DFT results

a learned potential (on structures that it relaxed and DFT didn't) predicts that the manganese tin oxide MnSn2O5 in Cmcm (ion: Cu, by: interstitial, directions: 1) has a MLFF-predicted migration energy E_m of Cu_i along the easiest route of 1.39 eV. r2SCAN+rVV10 predicts that ordered Hg0.5Cd0.5F2 in P4/mmm has an incompressibility of 114 GPa. learned potential, on a structure that it relaxed and DFT didn't gives the (0001) surface plane of platinum selenide Pt2Se3 in R-3m (slab: large) an E_ads of OH (MLIP energy and geometry, no DFT relaxation) of 1.96 eV, an E_ads of CH3 (MLIP energy and geometry, no DFT relaxation) of 1.42 eV and a ΔΔE_ads(OH − CH3) (relaxed and evaluated with the same ML potential, not DFT-relaxed) of 0.55 eV. DFT (PBEsol) gives TlTa6W2Si8N20 in P-6m2 a V/N of 12 Å³ per atom. DFT (r2SCAN) gives TiGeO4 in Cmcm a V/N of 12 Å³ per atom. DFT (r2SCAN) gives the (210) surface plane of tantalum nickel boride TaNiB in Pnma (non-spin-polarized) a work function of 4.6 eV. DFT (r2SCAN) gives AlPaBr4Cl4 in I-4 an E_form of -1.7 eV per atom. DFT (r2SCAN) gives Ti5CN3 in R3 a ρ of 5.08 g cm⁻³, an energy above the lowest-energy combination of other phases of 33 meV/atom, a crystal binding energy relative to isolated atoms of 6.64 eV per atom and a DOS at E_F of 0.46 per eV per atom. DFT (PBEsol) predicts that the (001) surface plane of tantalum niobium oxide TaNb2O6 in P4_2/mnm has a surface formation energy of 1.3 J m-2. r2SCAN+rVV10 predicts that the (100) surface plane of BiCo2SbS2 in P2_1 (non-spin-polarized) has a surface formation energy of 1.1 J m-2. r2SCAN+U+rVV10 predicts that TiWSiO4(PO4)2 in P-1 has a calculated direct gap E_g^dir of 3.13 eV and a calculated SOC-corrected band gap of 2.99 eV. r2SCAN+rVV10 predicts that the barium copper oxide BaCu2O4 in C2/m has an incompressibility of 63 GPa. hybrid DFT (HSE06) predicts that Rb8FeSb7S16 in C2 has a calculated E_gap of 2.0 eV. DFT (LDA) gives intermetallic Ta3Ir4Zn in P2/m a V/N of 15 Å³ per atom. DFT (r2SCAN) predicts that the lanthanum nickel silicide La2NiSi2 in Cmcm has a calculated E_gap of 0.0 eV. DFT (r2SCAN) gives W3Cu2SiC in Fd-3m an E_form of -0.1 eV per atom.